monoclinic LaO6SbSr2 (#14) by DFT (r2SCAN) => total magnetic moment per atom 0.00 μB per atom
Sb2Si3S6 (P-1) by r2SCAN+rVV10 => shear elastic modulus 10 GPa, E-modulus 26 GPa
GeTa2O7 (P21/c) by r2SCAN+rVV10 => total magnetic moment per atom 0.00 μB per atom
monoclinic BBeH4 (#12) by DFT (r2SCAN) => mean atomic volume 9.8 Å³ per atom
cubic Co2ScSn (#225), double counting: fixed, bands: pbesol, kelvin: 600 by PBEsol+DMFT at 600 K with a fixed double counting, paramagnetic => DMFT spectral gap in the paramagnetic state 0.0 eV, mass enhancement m*/m from DFT+DMFT 2.13, γ per formula unit (DMFT) 39.5 mJ/(mol K²), largest screened local moment along one axis from paramagnetic DMFT 0.52 μ_B, largest equal-time local moment along one axis in DMFT 1.44 μ_B
FeCoSi (Pnma) by PBEsol+DMFT at 600 K with a fixed double counting => minimum of the magnetic-ion character at the VBM and at the CBM (DMFT, 0 if gapless or if the gap is set by a wide band) 0.00 %
Al2CO (R-3m) by DFT (r2SCAN) => incompressibility 204 GPa
monoclinic Ba3Na2O8Pd4 (#6) by DFT (r2SCAN) => calculated density 5.74 g/cc, energy above the convex hull of competing phases 50 meV/atom, cohesive energy 4.38 eV per atom
Cu3PSe2S2 (Pmn21), (210) surface by r2SCAN+rVV10 => surface energy per unit area 0.48 J/m2
hexagonal As2Fe6Si (#189) by DFT (r2SCAN) => calculated electronic band gap 0.00 eV
HgCd2 (I4/mmm), (100) surface by DFT (r2SCAN) => vacuum work function 4.02 eV
orthorhombic Ir2O6W (#60) by B3LYP => mean atomic volume 11.1 Å³ per atom
cubic CFe2Mo3 (#213), (211) face by DFT (r2SCAN) => vacuum work function 4.09 eV
monoclinic Ba2S5ZnZr (#8) by DFT (r2SCAN) => calculated density 4.30 g/cc, energy above the convex hull of competing phases 61 meV/atom, cohesive energy 4.78 eV per atom
Sn2RuSe6 (R-3) by r2SCAN+rVV10 => total magnetic moment per atom 0.00 μB per atom
orthorhombic O6Sn2V (#38) by r2SCAN+U+rVV10 (remark: the magnetic order is undecided) => total magnetic moment per atom 0.11 μB per atom